DFT results

MoReS2Te2 (Imm2) by rev-vdW-DF2 (remark: doubtful: it includes the strain energy of another functional's geometry) → formation energy from the elements -0.55 eV atom⁻¹
In3Se2S (Cm) by r2SCAN+D3(BJ) → formation energy from the elements -0.69 eV atom⁻¹
γ''-NbNi3 (I4/mmm) by PET-OMat-S (machine-learned potential) → formation energy from the elements -0.27 eV atom⁻¹ [measured: NbNi3 (δ): formation enthalpy -130 kJ/mol]
Ta2HfC3 (P-3m1) by PET-OMat-S (machine-learned potential) → formation energy from the elements -0.80 eV atom⁻¹